DFT results

With r2SCAN+rVV10, we obtain for the P6<sub>3</sub>/mmc Zr (10-10)/I4/mmm Ba<sub>4</sub>As<sub>2</sub>O (001) interface (remark: this method failed a lab check: work of separation) a separation work of 1.64 J m⁻².
With DFT-r2SCAN, we obtain for Sn on BP(110) an interface energy E<sub>int</sub> of 1.42 J m⁻².
Calculations on Pnma YScO<sub>3</sub> (100) on a P31c Si<sub>3</sub>N<sub>4</sub> (10-10) substrate, fit 2 with r2SCAN+rVV10 with HSE06 band edges yield a valence band step from Si<sub>3</sub>N<sub>4</sub> to YScO<sub>3</sub> of -1.79 eV and a conduction band step from Si<sub>3</sub>N<sub>4</sub> to YScO<sub>3</sub> of -1.63 eV.
With r2SCAN+rVV10, we obtain for the I4/m Nb<sub>5</sub>Se<sub>4</sub> (100)/I4/mmm Li<sub>2</sub>CN<sub>2</sub> (101) interface, fit 2 (remark: this method failed a lab check: work of separation) a separation work of 0.223 J m⁻².
With r2SCAN+rVV10, we obtain for the β-gallia-structured Al<sub>2</sub>O<sub>3</sub> (100)/Ni (111) interface a separation between the metal and substrate slabs of 2.30 Å.
Calculations on the Pa-3 PdSb<sub>2</sub> (100)/Fm-3m CrN (100) interface with r2SCAN+rVV10 yield a closest atomic contact across the interface of 2.74 Å and an interface dipole potential of 0.608 eV.
Calculations on Fdd2 Sr3P4(110) on Pnma SrSnO3(010) with r2SCAN+rVV10 yield a separation work of 1.57 J m⁻², a closest atomic contact across the interface of 2.40 Å and an interface dipole potential of -0.462 eV.
With r2SCAN with HSE06 band edges, we obtain for Sm on InAlP2(110) (remark: this method failed a lab check: a barrier's change between two contacts on one III–V crystal; this method failed a lab check: a barrier's change between two nitrides or other such compounds on Si or Ge; 4f levels left out) a φ<sub>Bn</sub> of 0.825 eV and a φ<sub>Bp</sub> of 1.41 eV.
Calculations on the Ga<sub>0.375</sub>In<sub>0.625</sub>As/In<sub>0.625</sub>Al<sub>0.125</sub>Ga<sub>0.25</sub>As<sub>0.0625</sub>P<sub>0.9375</sub> heterojunction on a (001) In<sub>0.625</sub>Al<sub>0.375</sub>As substrate with HSE06 with spin–orbit coupling yield a conduction band step from Ga0.375In0.625As to In0.625Al0.125Ga0.25As0.0625P0.9375 of 0.563 eV, a valence band step from In0.625Al0.125Ga0.25As0.0625P0.9375 to Ga0.375In0.625As of 0.296 eV, a calculated energy gap of Ga0.375In0.625As of 0.514 eV and a calculated energy gap of In<sub>0.625</sub>Al<sub>0.125</sub>Ga<sub>0.25</sub>As<sub>0.0625</sub>P<sub>0.9375</sub> of 1.37 eV.
Calculations on orthorhombic MgGeN2 (Pna21) with DD-r2SCANH with spin-orbit coupling yield an E<sub>g</sub>^dir − E<sub>g</sub> (DD-r2SCANH) of 0.00 eV.
Calculations on the Ba–AlP (110) interface with DFT-r2SCAN yield an interface energy E<sub>int</sub> of -1.23 J m⁻².
Calculations on the Fd-3m YRh<sub>2</sub> (110)/Pm-3n Cr<sub>3</sub>Si (110) interface with r2SCAN+rVV10 yield a separation work of 4.78 J m⁻², a closest atomic contact across the interface of 2.28 Å and a contact potential difference Φ(YRh<sub>2</sub>) − Φ(Cr<sub>3</sub>Si) of -0.0461 eV.